Calculated properties

compound; space group; theory; bulk modulus B0 [GPa]
monoclinic Sr₂CeThP₄; P2/m, #10; r2SCAN+rVV10; 70
triclinic Mn₂WSe₄; P1, #1; r²SCAN; 34
hexagonal GdCo₃B₂; P6/mmm, #191; r²SCAN; 203
W6Mo; R-3; r²SCAN; 313